amorphous InGaO_x (In/Ga = 2/1), Ga atom (bonded to 5 O at 1.83 to 2.09 Å), pristine structure from quench run 1 | HSE06 on r2SCAN geometries (remark: such values missed their lab check; a learned potential made the glass) | ⁷¹Ga NMR quadrupolar coupling parameter C_Q -25.8 MHz
polar orthorhombic (Pca2_1) ZrO2, La on 6.25% of cation sites, Gd on 6.25% of cation sites, compensating O vacancies on 3.12% of O sites, fully relaxed Zr28La2Gd2O62 supercell, one special quasi-random structure | HSE06 (remark: not checked against measurements; the polar phase is strongly distorted; 4f levels left out) | calculated E_gap (counting any defect levels) 5.23 eV
clean AlN(10-10) slab, Al atom (bonded to 3 Cl, and to 2 N and Al of the surface) of intact adsorbed AlCl3, coverage 1.08 × 10¹⁴ cm⁻² | PBEsol ΔSCF on r2SCAN+rVV10 geometries (remark: its lab check passed, but had no case like this; at best metastable, as a reacted form is lower) | Al 2p3/2 relative binding energy (substrate line set to zero) 2.52 eV
gas-phase dissociative ionization e⁻ + InBr3(OMe2) → InBr2(OMe2)⁺ + Br + 2 e⁻ | r2SCAN-D4//ωB97X-D3(BJ) (remark: not checked against measurements) | 0 K thermochemical limit for the reaction 10.25 eV
silicon, Hf(i), charge +1, spin 3/2, about Td symmetry, nucleus: Si with 4 Si at 2.32 to 2.46 Å and 1 Hf at 2.52 Å, 2.52 Å from the atom with the most spin, mean of 4 alike | DD-PBE0 on HSE06 geometries (remark: the isotropic part lacks core polarization) | ²⁹Si a_iso -10.4 MHz | anisotropic HF interaction constant b for ²⁹Si (defined by A∥ = a + 2b) -0.62 MHz
gas-phase ion-pair dissociation e⁻ + CF3CHFCF3 → CF3CHFCF2⁺ + F⁻ + e⁻, parent molecule: 1,1,1,2,3,3,3-heptafluoropropane | r2SCAN-D4//ωB97X-D3(BJ) (remark: not checked against measurements) | 0 K thermochemical limit for the reaction 10.57 eV
corundum (alumina), Mg(Al), dopant-favourable growth limit, (Δμ_Mg, Δμ_Al) = (-5.14, -6.62) eV with respect to the elements | r2SCAN with HSE06 band edges (remark: not checked against measurements) | ΔEf(q = +1) with the Fermi energy at the VBM 2.59 eV | ΔEf(q = -1) with the Fermi energy at the VBM 3.68 eV | defect formation energy with EF halfway between the VBM and CBM -0.38 eV
tantalum arsenide (I41md, No. 109), suspended 0.62 nm diameter [100]-oriented nanowire, 6 atoms per unit cell, composition Ta3As3 | RPBE on rescaled r2SCAN geometries (remark: this method missed its lab check on elements' work functions) | WF 4.06 eV